DFT results

| Formula | Case | Functional | Shortest bond from adsorbate C to surface Rh [Å] | C-H bond length within the adsorbate [Å] |
|---|---|---|---|---|
| CH₃ on Rh(111) in the presence of preadsorbed acac (1.9 ligands/nm²) | 1.57 nm² cell, acac: acetylacetonate | rev-vdW-DF2 | 2.09 | 1.10 |